Calculated properties

Crystal	System	Functional	Remark	Energy measured from that of the AbA BcB registry [meV per unit cell]	Interlayer separation measured between the facing planes of atoms [Å]
two WSSe layers in AbA AbA stacking, the top one S-W-Se and the bottom one Se-W-S from below	at -2% biaxial strain, sites lettered from the bottom, anions in capitals	rev-vdW-DF2	not checked against measurements; sensitive to the choice of valence shells	69.81	3.628